Simulation summary

4H-SiC (P63mc), started as P63mc (form 1) by r2SCAN → total energy with respect to the R3m structure -0.49 meV/atom